Simulation summary

| formula | symmetry | method | remark | energy of formation [eV/atom] |
|---|---|---|---|---|
| cubic Zn3CdIr4Rh4Al4 | P-43m | SOGGA | - | -0.6 |
| rhombohedral Ca3MgC4N8 | R-3m | DFT (PBEsol) | - | -0.8 |
| trigonal Pd4In3Sn2Sb | P3m1 | MS0 | doubtful: it includes the strain energy of another functional's geometry | -0.5 |
| orthorhombic Ca2GeSb2 | Cmc21 | DFT (PBEsol) | - | -0.7 |
| NiAgSn2 | P21/m | PET-OMat-S (machine-learned potential) | doubtful: it relaxed to a cell whose proportions differ from the given one's by over 8% | 0.0 |
| tetragonal Mg3Y4Ga | P4/mmm | DFT (r2SCAN) | - | -0.3 |
| tetragonal Sc3Co2Zn | P4/mmm | hybrid DFT (HSE06) | - | -0.5 |
| tetragonal MgFe2B2 | I4/mmm | DFT (r2SCAN) | - | -0.1 |
| tetragonal Cs2MgBr2Cl2 | I4/mmm | DFT (PBEsol) | - | -2.0 |
| triclinic C14H4Br6N4 | P-1 | PET-MAD-S 1.6+D3(BJ) (machine-learned potential) | - | 0.0 |
| trigonal SrB2O3F2 | P31m | DFT (r2SCAN) | - | -3.2 |
| Cs4CuAgAs2 | C2/m | TM | doubtful: it includes the strain energy of another functional's geometry | -0.3 |